Simulation summary

A defect pair of a Li atom occupying an Al lattice site and a Mg atom occupying an Al lattice site (Li_Al–Mg_Al) in AlN (in its lowest form at each charge) was studied in HSE06 (remark: the pair may not be bound; not checked against measurements), where its minimum principal component of the elastic dipole tensor, charge state -2, Fermi level at the valence band maximum (positive for expansion) equals -5.3 eV, its intermediate principal value of the elastic dipole tensor (positive = expansive) for charge state -2, Fermi level at the VBM equals 22.0 eV and its highest elastic dipole principal value for the defect with charge -2, Fermi level at the top of the valence band (expansion positive) equals 22.2 eV.
A defect pair of a Ca atom occupying a Ga lattice site and a S atom occupying a N lattice site (Ca_Ga–S_N) in GaN (in its lowest form at each charge) was studied in r²SCAN (remark: not checked against measurements), where its lowest principal elastic dipole moment at charge 0 (positive sign: defect expands the lattice) equals 20.1 eV, its median of the three elastic dipole tensor eigenvalues for the defect with charge 0 (positive when the crystal tends to expand) equals 31.1 eV and its largest eigenvalue of the defect force-dipole tensor at charge 0 (positive when the defect expands the lattice) equals 31.1 eV.
Within HSE06, S on O's site next to a vacancy of O in wurtzite BeO in P63mc (in the lowest form on its migration path) (remark: a rival form or path lies close; not checked against measurements) is found to have a minimum principal component of the elastic dipole tensor, charge state +2, Fermi level at the valence band maximum (positive for expansion) of 20.2 eV, an intermediate principal value of the elastic dipole tensor (positive = expansive) for charge state +2, Fermi level at the VBM of 22.4 eV and a highest elastic dipole principal value for the defect with charge +2, Fermi level at the top of the valence band (expansion positive) of 31.4 eV.
Within r²SCAN, a Pb atom occupying an Al lattice site (Pb_Al) in α-Al2O3 (in its lowest form at each charge) (remark: not checked against measurements) is found to have a minimum principal component of the elastic dipole tensor, charge state -1, Fermi level at the valence band maximum (positive for expansion) of 16.6 eV, an intermediate principal value of the elastic dipole tensor (positive = expansive) for charge state -1, Fermi level at the VBM of 38.8 eV and a highest elastic dipole principal value for the defect with charge -1, Fermi level at the top of the valence band (expansion positive) of 38.8 eV.
A defect pair of a N atom occupying an O lattice site and an Y atom occupying a Hf lattice site (N_O–Y_Hf) in zircon-type HfSiO4 (in its lowest form at each charge) was studied in r²SCAN (remark: the pair may not be bound; not checked against measurements), where its minimum principal component of the elastic dipole tensor, charge state -2, Fermi level at the valence band maximum (positive for expansion) equals 17.8 eV, its intermediate principal value of the elastic dipole tensor (positive = expansive) for charge state -2, Fermi level at the VBM equals 18.1 eV and its highest elastic dipole principal value for the defect with charge -2, Fermi level at the top of the valence band (expansion positive) equals 23.2 eV.
Within HSE06, a Pt atom occupying an In lattice site (Pt_In) in InP (in its lowest form at each charge) (remark: the spin is unsure) is found to have a minimum principal component of the elastic dipole tensor, charge state -1, Fermi level at the valence band maximum (positive for expansion) of -8.4 eV, an intermediate principal value of the elastic dipole tensor (positive = expansive) for charge state -1, Fermi level at the VBM of -8.0 eV and a highest elastic dipole principal value for the defect with charge -1, Fermi level at the top of the valence band (expansion positive) of -1.8 eV.
Within r²SCAN, a defect pair of a Cu atom occupying a Ga lattice site and a Si atom occupying a Ga lattice site (Cu_Ga–Si_Ga) in GaAs (in its lowest form at each charge) is found to have a minimum principal component of the elastic dipole tensor, charge state -1, Fermi level at the valence band maximum (positive for expansion) of -4.1 eV, an intermediate principal value of the elastic dipole tensor (positive = expansive) for charge state -1, Fermi level at the VBM of -3.8 eV and a highest elastic dipole principal value for the defect with charge -1, Fermi level at the top of the valence band (expansion positive) of -3.8 eV.
A defect pair of a F atom occupying an O lattice site and a Ge atom occupying an Y lattice site (F_O–Ge_Y) in cubic Y2O3 (in its lowest form at each charge) was studied in DD-r2SCAN (remark: the supercell may bias an open shell's anisotropy; not checked against measurements), where its minimum principal component of the elastic dipole tensor, charge state -1, Fermi level at the valence band maximum (positive for expansion) equals 2.5 eV, its intermediate principal value of the elastic dipole tensor (positive = expansive) for charge state -1, Fermi level at the VBM equals 8.3 eV and its highest elastic dipole principal value for the defect with charge -1, Fermi level at the top of the valence band (expansion positive) equals 10.1 eV.
Within HSE06, a defect pair of a Be atom occupying a B lattice site and a C atom occupying a B lattice site (Be_B–C_B) in BN in F-43m, #216 (in its lowest form at each charge) (remark: the pair may not be bound; not checked against measurements) is found to have a minimum principal component of the elastic dipole tensor, charge state -2, Fermi level at the valence band maximum (positive for expansion) of 6.6 eV, an intermediate principal value of the elastic dipole tensor (positive = expansive) for charge state -2, Fermi level at the VBM of 14.3 eV and a highest elastic dipole principal value for the defect with charge -2, Fermi level at the top of the valence band (expansion positive) of 28.4 eV.
Within HSE06, a defect pair of a Be atom occupying a Si lattice site and an O interstitial defect (Be_Si–O_i) in 4H-SiC (in its lowest form at each charge) (remark: not checked against measurements) is found to have a lowest principal elastic dipole moment at charge 0 (positive sign: defect expands the lattice) of -8.2 eV, a median of the three elastic dipole tensor eigenvalues for the defect with charge 0 (positive when the crystal tends to expand) of 8.4 eV and a largest eigenvalue of the defect force-dipole tensor at charge 0 (positive when the defect expands the lattice) of 20.0 eV.
Within HSE06, Sr on Hf's site next to Ti on Hf's site in monoclinic HfO2 in P21/c (in its lowest form at each charge) (remark: not checked against measurements) is found to have a minimum principal component of the elastic dipole tensor, charge state -2, Fermi level at the valence band maximum (positive for expansion) of 6.5 eV, an intermediate principal value of the elastic dipole tensor (positive = expansive) for charge state -2, Fermi level at the VBM of 11.1 eV and a highest elastic dipole principal value for the defect with charge -2, Fermi level at the top of the valence band (expansion positive) of 25.5 eV.
A defect pair of Sb at a substitutional site and Zn at a substitutional site (Sb_Si–Zn_Si) in Si (in its lowest form at each charge) was studied in DD-r2SCAN, where its lowest principal elastic dipole moment at charge 0 (positive sign: defect expands the lattice) equals 3.4 eV, its median of the three elastic dipole tensor eigenvalues for the defect with charge 0 (positive when the crystal tends to expand) equals 10.0 eV and its largest eigenvalue of the defect force-dipole tensor at charge 0 (positive when the defect expands the lattice) equals 10.8 eV.
Within r²SCAN, a S interstitial defect (S_i) in alpha-quartz GeO2 in P3121, #152 (in the lowest form on its migration path) (remark: a rival form or path lies close; not checked against measurements) is found to have a lowest principal elastic dipole moment at charge 0 (positive sign: defect expands the lattice) of 2.5 eV, a median of the three elastic dipole tensor eigenvalues for the defect with charge 0 (positive when the crystal tends to expand) of 6.2 eV and a largest eigenvalue of the defect force-dipole tensor at charge 0 (positive when the defect expands the lattice) of 11.1 eV.
A defect pair of a Hf atom occupying a Ga lattice site and the O self-interstitial (Hf_Ga–O_i) in monoclinic Ga2O3 (in its lowest form at each charge) was studied in r²SCAN (remark: not checked against measurements), where its minimum principal component of the elastic dipole tensor, charge state -1, Fermi level at the valence band maximum (positive for expansion) equals 16.9 eV, its intermediate principal value of the elastic dipole tensor (positive = expansive) for charge state -1, Fermi level at the VBM equals 22.9 eV and its highest elastic dipole principal value for the defect with charge -1, Fermi level at the top of the valence band (expansion positive) equals 23.7 eV.
Within HSE06, a defect pair of a Sn atom occupying a Si lattice site and the O self-interstitial (Sn_Si–O_i) in alpha-quartz SiO2 in P3221, #154 (in its lowest form at each charge) (remark: not checked against measurements) is found to have a lowest principal elastic dipole moment at charge 0 (positive sign: defect expands the lattice) of 0.6 eV, a median of the three elastic dipole tensor eigenvalues for the defect with charge 0 (positive when the crystal tends to expand) of 5.8 eV and a largest eigenvalue of the defect force-dipole tensor at charge 0 (positive when the defect expands the lattice) of 9.3 eV.
Within r²SCAN, a defect pair of a Cu atom occupying a Zn lattice site and a Si atom occupying a Zn lattice site (Cu_Zn–Si_Zn) in ZnO (in its lowest form at each charge) (remark: not checked against measurements) is found to have a minimum principal component of the elastic dipole tensor, charge state +2, Fermi level at the valence band maximum (positive for expansion) of -1.4 eV, an intermediate principal value of the elastic dipole tensor (positive = expansive) for charge state +2, Fermi level at the VBM of 2.9 eV and a highest elastic dipole principal value for the defect with charge +2, Fermi level at the top of the valence band (expansion positive) of 4.6 eV.